Calculated properties

Within MN12-SX, Ba2I3Br [P-3m1] is found to have a calculated band gap of 3.31 eV.